formula & theory & Ta-Br distance (reacting bond in the first reactant) [Å] & Ta-Br Mayer bond order (reacting bond in the first reactant) & Hirshfeld charge on the Ta in the first reactant [e] & Al-Cl distance (reacting bond in the second reactant) [Å] & Al-Cl Mayer bond order (reacting bond in the second reactant) & Hirshfeld charge on the Al in the second reactant [e] \\
\hline
gas-phase ligand-exchange reaction TaBr$_5$ + Al(CH$_3$)$_2$Cl → TaBr$_4$Cl + Al(CH$_3$)$_2$Br & ωB97X-D3(BJ) & 2.46 & 1.15 & 0.48 & 2.11 & 1.14 & 0.58 \\